First-principles data

At the PET-OMat-S (machine-learned potential) level, FeCo$_{2}$Pt$_{5}$ (Imma, orthorhombic) shows a bulk modulus B$_{0}$ of 142 GPa. According to DFT-LDA, ReCoIn (I4mm, tetragonal) has a bulk modulus B$_{0}$ of 210 GPa. According to r2SCAN meta-GGA, HfTiFe4 (P-3m1) (remark: doubtful) has a bulk modulus B$_{0}$ of 149 GPa. At the DFT (PBEsol) level, Ca$_{3}$PbH$_{2}$ (Cmcm, orthorhombic) shows a bulk modulus B$_{0}$ of 37 GPa. At the PET-OMAD-S (machine-learned potential) level, Ta$_{2}$Ru$_{5}$ (R$\bar{3}$m, rhombohedral) shows a bulk modulus B$_{0}$ of 272 GPa. At the MACE-MPA-0 (machine-learned potential) level, PbHg$_{2}$SeTe$_{2}$ (I4/mmm, tetragonal) shows a bulk modulus B$_{0}$ of 31 GPa. According to PET-OMAD-S (machine-learned potential), LiGaSnSe4 (Ama2) has a bulk modulus B$_{0}$ of 24 GPa. According to PET-MAD-S 1.6 (machine-learned potential), MgZrHg (P4/nmm, tetragonal) (same cell size and shape as MgZrZn) (remark: doubtful: it relaxed to a cell whose proportions differ from the given one's by over 8%) has a bulk modulus B$_{0}$ of 98 GPa. According to DFT (PBEsol), Pd3Ag2Cu2 (C2/m) has a bulk modulus B$_{0}$ of 165 GPa. According to r2SCAN meta-GGA, Na2MgCl2Br2 (Cmmm) has a bulk modulus B$_{0}$ of 20 GPa. According to PET-OMat-S (machine-learned potential), La$_{2}$S$_{2}$Te (P$\bar{3}$m1, trigonal) has a bulk modulus B$_{0}$ of 53 GPa. According to SevenNet-0 (machine-learned potential), LaCeCu2Si2 (P-3m1) has a bulk modulus B$_{0}$ of 84 GPa. At the PET-OMat-S (machine-learned potential) level, SrEu$_{4}$Ag$_{5}$ (P4/mmm, tetragonal) shows a bulk modulus B$_{0}$ of 34 GPa. At the WC level, Li$_{3}$Tl (Fm$\bar{3}$m, cubic) shows a bulk modulus B$_{0}$ of 27 GPa. At the r2SCAN meta-GGA level, Rb4ZrTiAs4 (I222) shows a bulk modulus B$_{0}$ of 22 GPa. At the DFT (PBEsol) level, Ca$_{2}$YO$_{3}$ (P$\bar{3}$m1, trigonal) shows a bulk modulus B$_{0}$ of 131 GPa. According to DFT (PBEsol), MoRu$_{2}$Zn (Fm$\bar{3}$m, cubic) has a bulk modulus B$_{0}$ of 270 GPa. At the DFT-LDA level, YAgO2 (R-3m) shows a bulk modulus B$_{0}$ of 124 GPa. At the EAM (force field) level, NiAu$_{7}$ (I4/mmm, tetragonal) (remark: doubtful) shows a bulk modulus B$_{0}$ of 169 GPa. According to r2SCAN+D3(BJ), BiSb3P4Te4 (P1) has a bulk modulus B$_{0}$ of 17 GPa. At the DFT (PBEsol) level, MnAlB (C2/m, monoclinic) shows a bulk modulus B$_{0}$ of 197 GPa. At the r2SCAN meta-GGA level, Hf$_{4}$Sb$_{2}$AsP (P$\bar{3}$m1, trigonal) shows a bulk modulus B$_{0}$ of 124 GPa. According to PET-MAD-S 1.6+D3(BJ) (machine-learned potential), GaBN2 (P-4m2) has a bulk modulus B$_{0}$ of 278 GPa. At the MACE-MPA-0 (machine-learned potential) level, Sc$_{2}$Ti$_{2}$BiSb (Cmcm, orthorhombic) shows a bulk modulus B$_{0}$ of 76 GPa.